Computed values

| Formula | Space group | Theory | Result |
|---|---|---|---|
| NiPd4Pt2 | Cmmm, orthorhombic | r2SCAN | colour CIELAB (L*) 88; colour CIELAB (a*) 1; colour CIELAB (b*) 4; colour CIELAB (C*) 4 |
| Nb2PtSe6 | C2/m, monoclinic | HSE06 | calculated band gap 0.00 eV |
| CuH6IrNa2 | P-3m1, trigonal | r2SCAN | mean electron mass 0.54 m_e |
| CrO6Y3 | R-3, rhombohedral | r2SCAN+U shifted to the HSE06 gap | onset of direct absorption at 1 per μm 5.02 eV; calculated onset above band gap 0.17 eV; onset of direct absorption at 10 per μm 6.30 eV; direct absorption at 589 nm 0.00 per μm; efficiency of an ideal solar cell 0.5 μm thick by direct absorption 0.0 % |